DFT results

## Br6Cs2MnNa in I4/mmm, No. 139
r2SCAN+U results
density: 4.12 g/cm³
decomposition energy (negative if stable): 34 meV atom⁻¹
electronic density of states at the Fermi level N(E_F): 0.07 per eV per atom

## LiMnN in Fddd
r²SCAN results
density: 4.20 g/cm³
E_coh per atom: 3.73 eV per atom

## LiGaSiO4 in I-4
r²SCAN results
density: 3.39 g/cm³

## MnVOF3 in Pc
r2SCAN+rVV10 results
density: 4.26 g/cm³
decomposition energy (negative if stable): 36 meV atom⁻¹
E_coh per atom: 5.24 eV per atom